First-principles data

Formula & System & Functional & Remark & Result \\
\hline
a-WO$_{3}$ surface (4.1 OH nm⁻²) representing the native oxide of tungsten & tricarbonyl(trimethylenemethane)ruthenium adsorbed on a full inhibitor layer of trimethoxy(propyl)silane (bound by Si(nPr)(OMe)3 + H* → SiC5H13O2* + CH4O; 2.0 per nm²), less one molecule per cell,, 1.46 nm² cell & transition-state theory on HSE06-D3(BJ)//r²SCAN+rVV10 & not checked against measurements; one patch of a glass that a learned potential made; with estimated vibrations & Arrhenius activation energy of molecular desorption (250 °C) 0.76 eV; log10 of the rate constant of molecular desorption in s⁻¹ (150 °C) 8.4; log10 of the rate constant of molecular desorption in s⁻¹ (250 °C) 10.2; log10 of the rate constant of molecular desorption in s⁻¹ (350 °C) 11.4 \\
methylated amorphous SiO2 (a model of SiOCH), with 2.8 Si-CH3 and 1.4 OH per nm² & diethyl sulfide adsorbed, 1.45 nm² cell & transition-state theory on HSE06-D3(BJ)//r²SCAN+rVV10 & not checked against measurements; one patch of a glass that a learned potential made; the slab may have a lower form & Arrhenius activation energy of molecular desorption (250 °C) 0.69 eV; log10 of the rate constant of molecular desorption in s⁻¹ (150 °C) 8.2; log10 of the rate constant of molecular desorption in s⁻¹ (250 °C) 9.8; log10 of the rate constant of molecular desorption in s⁻¹ (350 °C) 10.9; log10 of the rate constant of molecular desorption in s⁻¹ (450 °C) 11.6 \\
Ru (0001), bare & HfCl4 adsorbed on a full inhibitor layer of N,N-dimethylaniline (bound by PhNMe2 → C8H10N* + ½ H2; 1.9 per nm²), 1.57 nm² cell & transition-state theory on optB88-vdW//r²SCAN+rVV10 & not checked against measurements; with estimated vibrations & Arrhenius activation energy of molecular desorption (250 °C) 0.58 eV; log10 of the rate constant of molecular desorption in s⁻¹ (150 °C) 9.6; log10 of the rate constant of molecular desorption in s⁻¹ (250 °C) 10.9; log10 of the rate constant of molecular desorption in s⁻¹ (350 °C) 11.8 \\
Pt (111), bare & HfCl4 adsorbed on a full inhibitor layer of bis(dimethylamino)dimethylsilane (bound by SiMe2(NMe2)2 → SiC6H17N2* + ½ H2; 1.2 per nm²), less one molecule per cell,, 1.67 nm² cell & transition-state theory on r²SCAN+rVV10 & not checked against measurements; a better pose may have been missed; with estimated vibrations & Arrhenius activation energy of molecular desorption (250 °C) 2.41 eV; log10 of the prefactor of molecular desorption in s⁻¹ (250 °C) 17.2; log10 of the rate constant of molecular desorption in s⁻¹ (150 °C) -11.6; log10 of the rate constant of molecular desorption in s⁻¹ (250 °C) -6.1; log10 of the rate constant of molecular desorption in s⁻¹ (350 °C) -2.4 \\
a-HfO$_{2}$ slab with 6.7 surface OH per nm² & HfCl4 adsorbed on a full inhibitor layer of bis(dimethylamino)dimethylsilane (bound by SiMe2(NMe2)2 + H* → SiC4H12N* + C2H7N; 1.7 per nm²), 1.19 nm² cell & transition-state theory on rev-vdW-DF2//r²SCAN+rVV10 & not checked against measurements; one patch of a glass that a learned potential made; with estimated vibrations & Arrhenius activation energy of molecular desorption (250 °C) 1.80 eV; log10 of the rate constant of molecular desorption in s⁻¹ (150 °C) -2.9; log10 of the rate constant of molecular desorption in s⁻¹ (250 °C) 1.2; log10 of the rate constant of molecular desorption in s⁻¹ (350 °C) 4.0 \\
β-Si3N4(0001) with 6.0 OH and 6.0 NH per nm² & MoO2Cl2 adsorbed on a full inhibitor layer of bis(dimethylamino)dimethylsilane (bound by SiMe2(NMe2)2 + H* → SiC4H12N* + C2H7N; 2.0 per nm²), less one molecule per cell,, 1.50 nm² cell & transition-state theory on rev-vdW-DF2//r²SCAN+rVV10 & not checked against measurements; the slab has a lower form; with estimated vibrations & Arrhenius activation energy of molecular desorption (400 °C) 0.75 eV; log10 of the rate constant of molecular desorption in s⁻¹ (250 °C) 9.9; log10 of the rate constant of molecular desorption in s⁻¹ (400 °C) 11.5; log10 of the rate constant of molecular desorption in s⁻¹ (550 °C) 12.5 \\
amorphous Al2O3 with 7.2 OH per nm² & bis(ethylbenzene)molybdenum adsorbed on a full inhibitor layer of aniline (bound by aniline + OH* → C6H6N* + H2O; 4.5 per nm²), 1.11 nm² cell & transition-state theory on r²SCAN+rVV10 & not checked against measurements; crowded by its periodic images; one patch of a glass that a learned potential made; the slab has a lower form; with estimated vibrations & Arrhenius activation energy of molecular desorption (250 °C) 0.65 eV; log10 of the prefactor of molecular desorption in s⁻¹ (250 °C) 18.4; log10 of the rate constant of molecular desorption in s⁻¹ (150 °C) 10.7; log10 of the rate constant of molecular desorption in s⁻¹ (250 °C) 12.2 \\
bare TiN(100) & bis(tert-butylimido)bis(dimethylamido)molybdenum adsorbed on a full inhibitor layer of bis(dimethylamino)dimethylsilane (bound by SiMe2(NMe2)2 → SiC4H12N* + C2H6N*; 1.1 per nm²), less one molecule per cell,, 1.78 nm² cell & transition-state theory on rev-vdW-DF2//r²SCAN+rVV10 & not checked against measurements; with estimated vibrations & Arrhenius activation energy of molecular desorption (250 °C) 2.90 eV; log10 of the rate constant of molecular desorption in s⁻¹ (150 °C) -10.4; log10 of the rate constant of molecular desorption in s⁻¹ (250 °C) -3.8; log10 of the rate constant of molecular desorption in s⁻¹ (350 °C) 0.7 \\
bare Mo(110) & bis(ethylbenzene)molybdenum adsorbed on a full inhibitor layer of trimethoxy(propyl)silane (bound by Si(nPr)(OMe)3 → SiC5H13O2* + CH2O* + ½ H2; 2.0 per nm²), less one molecule per cell,, 1.54 nm² cell & transition-state theory on optB88-vdW//r²SCAN+rVV10 & not checked against measurements; with estimated vibrations & Arrhenius activation energy of molecular desorption (250 °C) 1.48 eV; log10 of the rate constant of molecular desorption in s⁻¹ (150 °C) 1.4; log10 of the rate constant of molecular desorption in s⁻¹ (250 °C) 4.8; log10 of the rate constant of molecular desorption in s⁻¹ (350 °C) 7.1 \\
hydroxylated monoclinic ZrO$_{2}$($\bar{1}$11) facet bearing 4.5 bridging OH groups per square nanometer & HfCl4 adsorbed on a full inhibitor layer of trimethoxy(propyl)silane (bound by Si(nPr)(OMe)3 + H* → SiC5H13O2* + CH4O; 2.3 per nm²), less one molecule per cell,, 1.33 nm² cell & transition-state theory on rev-vdW-DF2//r²SCAN+rVV10 & not checked against measurements; with estimated vibrations & Arrhenius activation energy of molecular desorption (250 °C) 2.61 eV; log10 of the rate constant of molecular desorption in s⁻¹ (150 °C) -13.8; log10 of the rate constant of molecular desorption in s⁻¹ (250 °C) -7.8; log10 of the rate constant of molecular desorption in s⁻¹ (350 °C) -3.8 \\
W (110), bare & bis(cyclopentadienyl)dimethylhafnium adsorbed on a full inhibitor layer of butanethiol (bound by BuSH → C4H9* + S* + ½ H2; 2.7 per nm²), less one molecule per cell,, 1.48 nm² cell & transition-state theory on optB88-vdW//r²SCAN+rVV10 & not checked against measurements; with estimated vibrations & Arrhenius activation energy of molecular desorption (250 °C) 1.54 eV; log10 of the rate constant of molecular desorption in s⁻¹ (150 °C) 2.5; log10 of the rate constant of molecular desorption in s⁻¹ (250 °C) 6.0; log10 of the rate constant of molecular desorption in s⁻¹ (350 °C) 8.4 \\
wurtzite CoO(0001) with 5.7 bridging OH per nm² (a model of cobalt's native oxide) & (cyclopentadienyl)trimethoxohafnium adsorbed, 1.40 nm² cell & transition-state theory on r²SCAN+rVV10 & not checked against measurements; includes a rearrangement of the surface & Arrhenius activation energy of molecular desorption (250 °C) 2.15 eV; log10 of the prefactor of molecular desorption in s⁻¹ (250 °C) 23.6; log10 of the rate constant of molecular desorption in s⁻¹ (150 °C) -2.0; log10 of the rate constant of molecular desorption in s⁻¹ (250 °C) 2.9; log10 of the rate constant of molecular desorption in s⁻¹ (350 °C) 6.2; log10 of the rate constant of molecular desorption in s⁻¹ (450 °C) 8.6 \\
a-TiO$_{2}$ slab with 4.1 surface OH per nm² & tetrakis(dimethylamido)hafnium adsorbed on a full inhibitor layer of butylphosphonic acid (bound by BuPO3H2 + OH* → PC4H10O3* + H2O; 3.4 per nm²), 1.46 nm² cell & transition-state theory on optB88-vdW//r²SCAN+rVV10 & not checked against measurements; one patch of a glass that a learned potential made; with estimated vibrations & Arrhenius activation energy of molecular desorption (250 °C) 1.21 eV; log10 of the rate constant of molecular desorption in s⁻¹ (150 °C) 4.6; log10 of the rate constant of molecular desorption in s⁻¹ (250 °C) 7.4; log10 of the rate constant of molecular desorption in s⁻¹ (350 °C) 9.3 \\
Cu2O(100) with 5.6 bridging OH per nm² (a model of copper's native oxide) & butanethiol adsorbed, 1.43 nm² cell & transition-state theory on rev-vdW-DF2//r²SCAN+rVV10 & not checked against measurements & Arrhenius activation energy of molecular desorption (250 °C) 0.56 eV; log10 of the rate constant of molecular desorption in s⁻¹ (150 °C) 10.6; log10 of the rate constant of molecular desorption in s⁻¹ (250 °C) 11.9; log10 of the rate constant of molecular desorption in s⁻¹ (350 °C) 12.7 \\
bare C54-TiSi2(001) & tetrakis(dimethylamido)hafnium adsorbed on a full inhibitor layer of (dimethylamino)trimethylsilane (bound by SiMe3(NMe2) → SiC3H9* + C2H6N*; 1.3 per nm²), less one molecule per cell,, 1.57 nm² cell & transition-state theory on rev-vdW-DF2//r²SCAN+rVV10 & not checked against measurements; the inhibitors move aside, over an unknown barrier; the slab has a lower form; with estimated vibrations & Arrhenius activation energy of molecular desorption (250 °C) 2.60 eV; log10 of the rate constant of molecular desorption in s⁻¹ (150 °C) -6.9; log10 of the rate constant of molecular desorption in s⁻¹ (250 °C) -0.9; log10 of the rate constant of molecular desorption in s⁻¹ (350 °C) 3.1 \\
a-Ta$_{2}$O$_{5}$ slab with 4.7 surface OH per nm² & Mo(CO)6 adsorbed, 1.27 nm² cell & transition-state theory on HSE06-D3(BJ)//r²SCAN+rVV10 & not checked against measurements; one patch of a glass that a learned potential made; the slab has a lower form & Arrhenius activation energy of molecular desorption (250 °C) 0.88 eV; log10 of the rate constant of molecular desorption in s⁻¹ (150 °C) 6.7; log10 of the rate constant of molecular desorption in s⁻¹ (250 °C) 8.7; log10 of the rate constant of molecular desorption in s⁻¹ (350 °C) 10.1; log10 of the rate constant of molecular desorption in s⁻¹ (450 °C) 11.0 \\
amorphous MoO3 with 4.1 OH per nm² (a model of molybdenum's native oxide) & (benzene)(1,3-cyclohexadiene)ruthenium adsorbed, 1.46 nm² cell & transition-state theory on HSE06-D3(BJ)//r²SCAN+rVV10 & not checked against measurements; one patch of a glass that a learned potential made & Arrhenius activation energy of molecular desorption (250 °C) 1.47 eV; log10 of the rate constant of molecular desorption in s⁻¹ (150 °C) 0.8; log10 of the rate constant of molecular desorption in s⁻¹ (250 °C) 4.2; log10 of the rate constant of molecular desorption in s⁻¹ (350 °C) 6.4; log10 of the rate constant of molecular desorption in s⁻¹ (450 °C) 8.0 \\
bare Cu(111) & tetrakis(dimethylamido)hafnium adsorbed on a full inhibitor layer of pyrrole (bound by pyrrole → C4H4N* + ½ H2; 4.0 per nm²), 1.48 nm² cell & transition-state theory on rev-vdW-DF2//r²SCAN+rVV10 & not checked against measurements; with estimated vibrations & Arrhenius activation energy of molecular desorption (250 °C) 0.63 eV; log10 of the rate constant of molecular desorption in s⁻¹ (150 °C) 11.5; log10 of the rate constant of molecular desorption in s⁻¹ (250 °C) 13.0 \\
Si$_{0.5}$Ge$_{0.5}$(100)(2×1) at 1 ML H coverage (one H on each dimer atom) & SiH4 adsorbed, 1.22 nm² cell & transition-state theory on optB88-vdW//r²SCAN+rVV10 & not checked against measurements; one random arrangement of the alloy & Arrhenius activation energy of molecular desorption (250 °C) 0.16 eV; log10 of the rate constant of molecular desorption in s⁻¹ (150 °C) 11.8; log10 of the rate constant of molecular desorption in s⁻¹ (250 °C) 12.2; log10 of the rate constant of molecular desorption in s⁻¹ (350 °C) 12.4; log10 of the rate constant of molecular desorption in s⁻¹ (450 °C) 12.6 \\
Ge(100)-(2×1), with one H on each dimer atom & SnCl4 adsorbed, 1.28 nm² cell & transition-state theory on r²SCAN+rVV10 & not checked against measurements & Arrhenius activation energy of molecular desorption (250 °C) 0.34 eV; log10 of the prefactor of molecular desorption in s⁻¹ (250 °C) 16.0; log10 of the rate constant of molecular desorption in s⁻¹ (150 °C) 11.9; log10 of the rate constant of molecular desorption in s⁻¹ (250 °C) 12.7 \\